Calculated properties

[r²SCAN] GdScGeH (I4/mmm): Gd 5d electron count per atom (filled states) = 2.1, Gd 5d-band center vs. EF (occupied states) = -2.76 eV, Gd 4f electron count per atom (filled states) = 7.1, Gd 4f-band center vs. EF (occupied states) = -5.36 eV, Sc 3d electron count per atom (filled states) = 1.8, Sc 3d-band center vs. EF (occupied states) = -1.50 eV
[r²SCAN] Ag3InGa2 (Pmmn): Ag 4d electron count per atom (filled states) = 9.8, Ag 4d-band center vs. EF (occupied states) = -5.41 eV, In 5s electron count per atom (filled states) = 1.2, In 5s-band center vs. EF (occupied states) = -5.69 eV, In 5p electron count per atom (filled states) = 2.2, In 5p-band center vs. EF (occupied states) = -4.02 eV
[r2SCAN+rVV10] RbZnI3 (Cmc2_1): Rb 4p electron count per atom (filled states) = 6.0, centroid of the occupied Rb 4p PDOS (E_VBM = 0) = -10.22 eV, Zn 3d electron count per atom (filled states) = 10, centroid of the occupied Zn 3d PDOS (E_VBM = 0) = -6.06 eV, I 5p electron count per atom (filled states) = 5.6, centroid of the occupied I 5p PDOS (E_VBM = 0) = -1.28 eV
[r²SCAN] Na6Be2O5 (P42/mnm): O 2p electron count per atom (filled states) = 5.2, centroid of the occupied O 2p PDOS (E_VBM = 0) = -1.58 eV
[r²SCAN] ZrCr2CP (Cmcm): Zr 4d electron count per atom (filled states) = 2.9, Cr 3d electron count per atom (filled states) = 5.3, Cr 3d-band center vs. EF (occupied states) = -2.62 eV, C 2p electron count per atom (filled states) = 3.3, C 2p-band center vs. EF (occupied states) = -4.03 eV, P 3p electron count per atom (filled states) = 3.6
[r²SCAN] MgAuZn (Cmcm): Au 5d electron count per atom (filled states) = 9.8, Au 5d-band center vs. EF (occupied states) = -5.12 eV, Zn 3d electron count per atom (filled states) = 10, Zn 3d-band center vs. EF (occupied states) = -7.68 eV
[r²SCAN] Ti4NbIn3 (I4/mmm): Ti 3d electron count per atom (filled states) = 2.9, Ti 3d-band center vs. EF (occupied states) = -1.33 eV, Nb 4d electron count per atom (filled states) = 4.5, Nb 4d-band center vs. EF (occupied states) = -1.45 eV, In 5s electron count per atom (filled states) = 1.1, In 5s-band center vs. EF (occupied states) = -6.30 eV
[r²SCAN] GdYW2Si2C (Cm): Gd 5d electron count per atom (filled states) = 2.2, Gd 4f electron count per atom (filled states) = 7.0, Gd 4f-band center vs. EF (occupied states) = -5.00 eV, Y 4d electron count per atom (filled states) = 2.1, Y 4d-band center vs. EF (occupied states) = -2.72 eV, W 5d electron count per atom (filled states) = 5.0
[r²SCAN] VAuGa (P2_1/m): Ga 4p electron count per atom (filled states) = 2.5, Ga 4p-band center vs. EF (occupied states) = -3.78 eV
[r2SCAN+rVV10] NdAuSb2 (P4/nmm): Nd 5d electron count per atom (filled states) = 2.4, Nd 5d-band center vs. EF (occupied states) = -2.70 eV, Au 5d electron count per atom (filled states) = 9.7, Au 5d-band center vs. EF (occupied states) = -4.80 eV, Sb 5s electron count per atom (filled states) = 1.6, Sb 5s-band center vs. EF (occupied states) = -9.47 eV
[r²SCAN] Sc4Ni2C5 (Pmm2): Sc 3d electron count per atom (filled states) = 1.8, Sc 3d-band center vs. EF (occupied states) = -2.95 eV, Ni 3d electron count per atom (filled states) = 8.7, Ni 3d-band center vs. EF (occupied states) = -2.73 eV, C 2p electron count per atom (filled states) = 3.4, C 2p-band center vs. EF (occupied states) = -4.51 eV
[r2SCAN+rVV10] FrMgSbTe3 (P2_1/m): Sb 5s electron count per atom (filled states) = 1.9, centroid of the occupied Sb 5s PDOS (E_VBM = 0) = -8.29 eV, Sb 5p electron count per atom (filled states) = 2.7, Te 5s electron count per atom (filled states) = 1.9, centroid of the occupied Te 5s PDOS (E_VBM = 0) = -10.43 eV, Te 5p electron count per atom (filled states) = 4.8
[r²SCAN] YPt2Ga (P63/mmc): Y 4d electron count per atom (filled states) = 2.0, Y 4d-band center vs. EF (occupied states) = -2.95 eV, Pt 5d electron count per atom (filled states) = 9.0, Pt 5d-band center vs. EF (occupied states) = -3.45 eV, Ga 4s electron count per atom (filled states) = 1.2, Ga 4s-band center vs. EF (occupied states) = -7.11 eV
[r2SCAN+rVV10] KCdBr2F (P2_1/m): K 3p electron count per atom (filled states) = 6.0, centroid of the occupied K 3p PDOS (E_VBM = 0) = -11.04 eV, Cd 4d electron count per atom (filled states) = 10, centroid of the occupied Cd 4d PDOS (E_VBM = 0) = -6.64 eV, Br 4p electron count per atom (filled states) = 5.6, centroid of the occupied Br 4p PDOS (E_VBM = 0) = -1.18 eV
[r²SCAN] CsK3Sb2O5 (Cm): Sb 5p electron count per atom (filled states) = 1.8, centroid of the occupied Sb 5p PDOS (E_VBM = 0) = -2.83 eV, O 2p electron count per atom (filled states) = 5.1, centroid of the occupied O 2p PDOS (E_VBM = 0) = -1.83 eV
[r²SCAN] YPd3S4 (Pm-3n): Y 4d electron count per atom (filled states) = 1.7, Pd 4d electron count per atom (filled states) = 9.0, Pd 4d-band center vs. EF (occupied states) = -3.35 eV, S 3p electron count per atom (filled states) = 4.6, S 3p-band center vs. EF (occupied states) = -4.50 eV
[r2SCAN+rVV10] CuSbTe3 (P21/m): Cu 3d electron count per atom (filled states) = 9.7, Cu 3d-band center vs. EF (occupied states) = -3.16 eV, Sb 5s electron count per atom (filled states) = 1.9, Sb 5s-band center vs. EF (occupied states) = -9.18 eV, Sb 5p electron count per atom (filled states) = 2.8, Te 5s electron count per atom (filled states) = 1.9
[r2SCAN+rVV10] Rb2MnSe2S (P-1): Rb 4p electron count per atom (filled states) = 6.0, centroid of the occupied Rb 4p PDOS (E_VBM = 0) = -10.58 eV, Mn 3d electron count per atom (filled states) = 5.5, centroid of the occupied Mn 3d PDOS (E_VBM = 0) = -2.77 eV, Se 4p electron count per atom (filled states) = 4.9, centroid of the occupied Se 4p PDOS (E_VBM = 0) = -1.60 eV
[r²SCAN] CaAu2S2 (I4_1/amd): Au 5d electron count per atom (filled states) = 9.6, centroid of the occupied Au 5d PDOS (E_VBM = 0) = -3.37 eV, S 3p electron count per atom (filled states) = 5.0, centroid of the occupied S 3p PDOS (E_VBM = 0) = -3.36 eV
[r2SCAN+rVV10] Pb3Cu2I8 (C2/m): Pb 6s electron count per atom (filled states) = 2.0, centroid of the occupied Pb 6s PDOS (E_VBM = 0) = -7.45 eV, Pb 6p electron count per atom (filled states) = 1.6, Cu 3d electron count per atom (filled states) = 9.8, centroid of the occupied Cu 3d PDOS (E_VBM = 0) = -1.08 eV, I 5p electron count per atom (filled states) = 5.3
[r²SCAN] AgAuTeS3 (P2_1/m): Te 5p electron count per atom (filled states) = 3.7, Te 5p-band center vs. EF (occupied states) = -3.91 eV, S 3p electron count per atom (filled states) = 4.6, S 3p-band center vs. EF (occupied states) = -3.72 eV
[r²SCAN] Sr4HfN4 (P-1): Hf 5d electron count per atom (filled states) = 2.6, centroid of the occupied Hf 5d PDOS (E_VBM = 0) = -2.07 eV, N 2p electron count per atom (filled states) = 4.6, centroid of the occupied N 2p PDOS (E_VBM = 0) = -1.20 eV
[r²SCAN] LaYPd2 (P21/m): La 5d electron count per atom (filled states) = 2.1, La 5d-band center vs. EF (occupied states) = -2.13 eV, La 4f electron count per atom (filled states) = 0.2, La 4f-band center vs. EF (occupied states) = -2.29 eV, Y 4d electron count per atom (filled states) = 1.9, Y 4d-band center vs. EF (occupied states) = -2.28 eV
[r²SCAN] Ag4Zn3Ga4 (Pmmm): Ag 4d electron count per atom (filled states) = 9.8, Ag 4d-band center vs. EF (occupied states) = -5.34 eV, Zn 3d electron count per atom (filled states) = 10, Zn 3d-band center vs. EF (occupied states) = -7.81 eV, Ga 4s electron count per atom (filled states) = 1.3, Ga 4s-band center vs. EF (occupied states) = -6.20 eV
[r²SCAN] SnV2O6 (C2/m): Sn 5s electron count per atom (filled states) = 0.7, Sn 5s-band center vs. EF (occupied states) = -8.53 eV, Sn 5p electron count per atom (filled states) = 0.9, Sn 5p-band center vs. EF (occupied states) = -6.20 eV, V 3d electron count per atom (filled states) = 3.0, V 3d-band center vs. EF (occupied states) = -4.50 eV
[r²SCAN] SbP2O7 (Pna2_1): Sb 5s electron count per atom (filled states) = 1.2, centroid of the occupied Sb 5s PDOS (E_VBM = 0) = -7.03 eV, Sb 5p electron count per atom (filled states) = 1.2, centroid of the occupied Sb 5p PDOS (E_VBM = 0) = -6.35 eV, P 3p electron count per atom (filled states) = 1.1, centroid of the occupied P 3p PDOS (E_VBM = 0) = -6.38 eV
[r²SCAN] Sr2MgAg2 (P4/mbm): Ag 4d electron count per atom (filled states) = 9.9, Ag 4d-band center vs. EF (occupied states) = -5.12 eV
[r2SCAN+rVV10] AgBiSeS (P63mc): Ag 4d electron count per atom (filled states) = 9.8, centroid of the occupied Ag 4d PDOS (E_VBM = 0) = -3.16 eV, Bi 6s electron count per atom (filled states) = 2.0, centroid of the occupied Bi 6s PDOS (E_VBM = 0) = -10.14 eV, Bi 6p electron count per atom (filled states) = 2.2, Se 4p electron count per atom (filled states) = 4.8
[r²SCAN] MgRhPt (Imma): Pt 5d electron count per atom (filled states) = 9.1, Pt 5d-band center vs. EF (occupied states) = -3.76 eV, Rh 4d electron count per atom (filled states) = 8.5, Rh 4d-band center vs. EF (occupied states) = -2.52 eV
[r²SCAN] PbTeF6 (P2_1/c): Te 5p electron count per atom (filled states) = 1.5, centroid of the occupied Te 5p PDOS (E_VBM = 0) = -4.84 eV, F 2p electron count per atom (filled states) = 5.6, centroid of the occupied F 2p PDOS (E_VBM = 0) = -3.15 eV
[r²SCAN] BaZn2GaSi (I4mm): Ga 4p electron count per atom (filled states) = 3.1, Ga 4p-band center vs. EF (occupied states) = -2.40 eV, Si 3p electron count per atom (filled states) = 3.8, Si 3p-band center vs. EF (occupied states) = -2.57 eV
[r²SCAN] La2YPd4Sn3 (P-4m2): La 5d electron count per atom (filled states) = 2.0, La 5d-band center vs. EF (occupied states) = -1.99 eV, La 4f electron count per atom (filled states) = 0.1, La 4f-band center vs. EF (occupied states) = -1.74 eV, Y 4d electron count per atom (filled states) = 2.0, Y 4d-band center vs. EF (occupied states) = -2.37 eV